First-principles data

AgIn5Te8 (space group P-42m) / r2SCAN, of the electrons alone, at long wavelengths / birefringence Δn: 0.008 / index of refraction (n): 3.060